Computed values

Crystal; Symmetry; System; Theory; Remark; Result
rhombohedral CdInSbSe; R3m; electron transport; r²SCAN with spin–orbit coupling; The undoped crystal's own electrons and holes change the coefficient by 10 μV/K or more up to 10¹⁸ per cm³ at 300 K, up to 10¹⁹ at 600 K and up to 10¹⁹ at 900 K, and the second set's often at heavier doping and lower temperature too. Those values hang on the gap, and on giving electrons and holes the same relaxation time. r2SCAN usually makes a gap too narrow. HSE06 gives these bands a gap of 0.18 eV; "Seebeck coefficient at 600 K and a carrier concentration of 1e+18 cm⁻³ -36 μV K⁻¹; Seebeck coefficient at 600 K and a carrier concentration of 1e+19 cm⁻³ -100 μV K⁻¹"
AgZn3GaS5; P1; electrons; r²SCAN with spin–orbit coupling; -; "Seebeck coefficient at 600 K and a carrier concentration of 1e+18 cm⁻³ -378 μV K⁻¹; Seebeck coefficient at 600 K and a carrier concentration of 1e+19 cm⁻³ -191 μV K⁻¹; Seebeck coefficient at 600 K and a carrier concentration of 1e+20 cm⁻³ -61 μV K⁻¹"
wurtzite BAs; P63mc; holes in the valence band; HSE06 with spin–orbit coupling; -; "Seebeck coefficient at 600 K and a carrier concentration of 1e+18 cm⁻³ 477 μV K⁻¹; Seebeck coefficient at 600 K and a carrier concentration of 1e+19 cm⁻³ 287 μV K⁻¹; Seebeck coefficient at 600 K and a carrier concentration of 1e+20 cm⁻³ 135 μV K⁻¹"
monoclinic BaCaGeS4; P21/m; holes in the valence band; HSE06 with spin–orbit coupling; -; "Seebeck coefficient at 600 K and a carrier concentration of 1e+18 cm⁻³ 650 μV K⁻¹; Seebeck coefficient at 600 K and a carrier concentration of 1e+19 cm⁻³ 452 μV K⁻¹; Seebeck coefficient at 600 K and a carrier concentration of 1e+20 cm⁻³ 258 μV K⁻¹; Seebeck coefficient at 600 K and a carrier concentration of 1e+21 cm⁻³ 79 μV K⁻¹"
β-SrGe(PO4)2; -; holes in the valence band; r²SCAN with spin–orbit coupling; -; "Seebeck coefficient at 600 K and a carrier concentration of 1e+18 cm⁻³ 749 μV K⁻¹; Seebeck coefficient at 600 K and a carrier concentration of 1e+19 cm⁻³ 551 μV K⁻¹; Seebeck coefficient at 600 K and a carrier concentration of 1e+20 cm⁻³ 353 μV K⁻¹; Seebeck coefficient at 600 K and a carrier concentration of 1e+21 cm⁻³ 161 μV K⁻¹"
orthorhombic Sr2ScGaS5; Cmc21; holes in the valence band; r²SCAN with spin–orbit coupling; -; "Seebeck coefficient at 600 K and a carrier concentration of 1e+18 cm⁻³ 686 μV K⁻¹; Seebeck coefficient at 600 K and a carrier concentration of 1e+19 cm⁻³ 488 μV K⁻¹; Seebeck coefficient at 600 K and a carrier concentration of 1e+20 cm⁻³ 295 μV K⁻¹; Seebeck coefficient at 600 K and a carrier concentration of 1e+21 cm⁻³ 127 μV K⁻¹"
hexagonal AgAuAl2O4; P-6m2; holes in the valence band; HSE06 with spin–orbit coupling; -; "Seebeck coefficient at 600 K and a carrier concentration of 1e+18 cm⁻³ 698 μV K⁻¹; Seebeck coefficient at 600 K and a carrier concentration of 1e+19 cm⁻³ 500 μV K⁻¹; Seebeck coefficient at 600 K and a carrier concentration of 1e+20 cm⁻³ 303 μV K⁻¹; Seebeck coefficient at 600 K and a carrier concentration of 1e+21 cm⁻³ 122 μV K⁻¹"
trigonal YScTeO6; P-31c; holes in the valence band; HSE06 with spin–orbit coupling; The holes are so heavy that they may hop rather than move in bands, which the calculation assumes; "Seebeck coefficient at 600 K and a carrier concentration of 1e+18 cm⁻³ 872 μV K⁻¹; Seebeck coefficient at 600 K and a carrier concentration of 1e+19 cm⁻³ 674 μV K⁻¹; Seebeck coefficient at 600 K and a carrier concentration of 1e+20 cm⁻³ 476 μV K⁻¹; Seebeck coefficient at 600 K and a carrier concentration of 1e+21 cm⁻³ 278 μV K⁻¹"
TaS4; C2/c; holes; r²SCAN with spin–orbit coupling; The undoped crystal's own electrons and holes change the coefficient by 10 μV/K or more up to 10¹⁸ per cm³ at 600 K and up to 10¹⁹ at 900 K, and the second set's often at heavier doping and lower temperature too. Those values hang on the gap, and on giving electrons and holes the same relaxation time. r2SCAN usually makes a gap too narrow. HSE06 gives these bands a gap of 1.29 eV; "Seebeck coefficient at 600 K and a carrier concentration of 1e+18 cm⁻³ 562 μV K⁻¹; Seebeck coefficient at 600 K and a carrier concentration of 1e+19 cm⁻³ 484 μV K⁻¹; Seebeck coefficient at 600 K and a carrier concentration of 1e+20 cm⁻³ 288 μV K⁻¹; Seebeck coefficient at 600 K and a carrier concentration of 1e+21 cm⁻³ 97 μV K⁻¹"
wurtzite MgTe; P63mc; electrons; HSE06 with spin–orbit coupling; -; "Seebeck coefficient at 600 K and a carrier concentration of 1e+18 cm⁻³ -370 μV K⁻¹; Seebeck coefficient at 600 K and a carrier concentration of 1e+19 cm⁻³ -185 μV K⁻¹; Seebeck coefficient at 600 K and a carrier concentration of 1e+20 cm⁻³ -94 μV K⁻¹"
SrSiN2; P21/c; holes; r²SCAN with spin–orbit coupling; -; "Seebeck coefficient at 600 K and a carrier concentration of 1e+18 cm⁻³ 684 μV K⁻¹; Seebeck coefficient at 600 K and a carrier concentration of 1e+19 cm⁻³ 487 μV K⁻¹; Seebeck coefficient at 600 K and a carrier concentration of 1e+20 cm⁻³ 294 μV K⁻¹; Seebeck coefficient at 600 K and a carrier concentration of 1e+21 cm⁻³ 134 μV K⁻¹"
triclinic Ba3Bi2O6; P-1; electron transport; r²SCAN with spin–orbit coupling; -; "Seebeck coefficient at 600 K and a carrier concentration of 1e+18 cm⁻³ -711 μV K⁻¹; Seebeck coefficient at 600 K and a carrier concentration of 1e+19 cm⁻³ -512 μV K⁻¹; Seebeck coefficient at 600 K and a carrier concentration of 1e+20 cm⁻³ -314 μV K⁻¹; Seebeck coefficient at 600 K and a carrier concentration of 1e+21 cm⁻³ -116 μV K⁻¹"
6H-SiC; -; electron transport; r²SCAN with spin–orbit coupling; -; "Seebeck coefficient at 600 K and a carrier concentration of 1e+18 cm⁻³ -633 μV K⁻¹; Seebeck coefficient at 600 K and a carrier concentration of 1e+19 cm⁻³ -435 μV K⁻¹; Seebeck coefficient at 600 K and a carrier concentration of 1e+20 cm⁻³ -240 μV K⁻¹; Seebeck coefficient at 600 K and a carrier concentration of 1e+21 cm⁻³ -78 μV K⁻¹"
orthorhombic LuAlO3; Pnma; electron transport; r²SCAN with spin–orbit coupling; -; "Seebeck coefficient at 600 K and a carrier concentration of 1e+18 cm⁻³ -670 μV K⁻¹; Seebeck coefficient at 600 K and a carrier concentration of 1e+19 cm⁻³ -473 μV K⁻¹; Seebeck coefficient at 600 K and a carrier concentration of 1e+20 cm⁻³ -284 μV K⁻¹; Seebeck coefficient at 600 K and a carrier concentration of 1e+21 cm⁻³ -129 μV K⁻¹"
tetragonal La5AgS8; I-4; electron transport; r²SCAN with spin–orbit coupling; -; "Seebeck coefficient at 600 K and a carrier concentration of 1e+18 cm⁻³ -579 μV K⁻¹; Seebeck coefficient at 600 K and a carrier concentration of 1e+19 cm⁻³ -382 μV K⁻¹; Seebeck coefficient at 600 K and a carrier concentration of 1e+20 cm⁻³ -197 μV K⁻¹; Seebeck coefficient at 600 K and a carrier concentration of 1e+21 cm⁻³ -81 μV K⁻¹"
trigonal Na2PtC2; P-3m1; holes in the valence band; r²SCAN with spin–orbit coupling; The undoped crystal's own electrons and holes change the coefficient by 10 μV/K or more up to 10¹⁹ per cm³ at 300 K, up to 10²⁰ at 600 K and up to 10²⁰ at 900 K, and the second set's often at heavier doping and lower temperature too. Those values, of which some even have their sign reversed, hang on the gap, and on giving electrons and holes the same relaxation time. r2SCAN usually makes a gap too narrow. HSE06 gives these bands a gap of 0.62 eV; "Seebeck coefficient at 600 K and a carrier concentration of 1e+18 cm⁻³ -61 μV K⁻¹; Seebeck coefficient at 600 K and a carrier concentration of 1e+19 cm⁻³ 11 μV K⁻¹; Seebeck coefficient at 600 K and a carrier concentration of 1e+20 cm⁻³ 274 μV K⁻¹; Seebeck coefficient at 600 K and a carrier concentration of 1e+21 cm⁻³ 136 μV K⁻¹"